Simulation summary

NbMo2 (Fmmm) was studied in DFT-LDA (remark: without LO-TO splitting), where its highest-frequency Γ mode without LO–TO splitting equals 241 1/cm. BaPtP (P-6m2) was studied in WC, where its volume per atom equals 23.8 Å³ per atom.